With r2SCAN with HSE06 band edges, we obtain for a nitrogen-on-oxygen substitution in ScVO4 [Cmcm] (8g site at (0.24, 0.98, 0.25)) a no. of unpaired e⁻ (charge +1) of 2, a no. of unpaired e⁻ (charge 0) of 1 and a no. of unpaired e⁻ (charge -1) of 0.00.
With r2SCAN with HSE06 band edges, we obtain for bismuth on the erbium site in ErBi2O4Cl [P4/mmm] (remark: further charges may be stable; 4f levels left out) a (2+/+) charge transition level above the VBM of 0.72 eV, a (2+/+) charge transition level below the CBM of 1.73 eV, a (+/0) charge transition level above the VBM of 0.81 eV and a (+/0) charge transition level below the CBM of 1.64 eV.
Calculations on an oxygen-on-antimony substitution in GaAlSb2 [I-42d] (optimal growth conditions for forming the defect) with r2SCAN+rVV10 with HSE06 band edges (remark: further charges may be stable) yield an E_f(q = +1, EF = E_VBM) of 2.82 eV, an E_f(q = 0, EF = E_VBM) of 3.40 eV, an E_f(q = -1, EF = E_VBM) of 3.79 eV, an E_f(q = -2, EF = E_VBM) of 4.87 eV and an E_f(q = -3, EF = E_VBM) of 6.20 eV.
With r2SCAN meta-GGA, we obtain for the (100) surface plane of Mn3CoB4 [Pm] (half a layer of MnB termination above MnB and MnB and, on the other side, half a layer of MnB termination above CoB) an average surface energy of the two slab faces of 2.79 J/m² and a mean tensile surface stress averaged over in-plane directions of 1.4 N/m.
With r2SCAN with HSE06 band edges, we obtain for a hydrogen interstitial in YB3O6 [Ibam] (optimal growth conditions for forming the defect) (remark: further charges may be stable) an E_f(q = +1, EF = E_VBM) of -1.50 eV and an E_f(q = -1, EF = E_VBM) of 5.53 eV.
Calculations on a chlorine-on-oxygen substitution in SrCu2O4 [I41/a] with r2SCAN with HSE06 band edges yield a ZPL energy for hole capture by the 0 charge state of 1.65 eV, a dFC (hole capture, initial charge state 0) of 0.15 eV, a mean phonon energy of the q → q + 1 hole-capture transition with q = 0 of 51 meV, a lower bound on the Huang–Rhys factor S for hole capture in charge state 0 of 2.9, a classical barrier for nonradiative hole capture in charge state 0 of 3.85 eV and a PL band maximum ħω_max for radiative capture of a VBM hole in charge state 0 of 1.51 eV.
Calculations on Te on Sn's site in PbSnTe2 [R3m] (in the growth that favours it most) with r2SCAN+rVV10 with HSE06 band edges (remark: further charges may be stable) yield an E_f(q = 0, EF = E_VBM) of 0.90 eV.
With r2SCAN with HSE06 band edges, we obtain for S on O's site in Cs3IO5 [Cmcm] (site 8g at 0.19 0.75 0.25) (remark: further charges may be stable) a (+/0) charge transition level above the VBM of 1.65 eV and a (+/0) charge transition level below the CBM of 2.32 eV.